[r2SCAN+rVV10] Pca2_1 HfO2 (111) slab in vacuum (8 cation layers), polar axis [001], coverage of 4 H2O per 45 Å² on each face, with 1 H⁺ per 45 Å² shifted from the positive face to the negative face (remark: not checked against measurements): avg. bond length (cation layer no. 1 from the +P surface) = 2.137 angstrom, avg. bond length (cation layer no. 2 from the +P surface) = 2.130 angstrom, avg. bond length (cation layer no. 3 from the +P surface) = 2.131 angstrom, avg. bond length (cation layer no. 4 from the +P surface) = 2.131 angstrom, avg. bond length (cation layer no. 5 from the +P surface) = 2.131 angstrom, avg. bond length (cation layer no. 6 from the +P surface) = 2.131 angstrom